According to PBEsol+SOC, NiPt4Fe4(100) [I4/mmm] (slab thickness = 4.0 Å) has a surface energy σ of 2.56 J m⁻².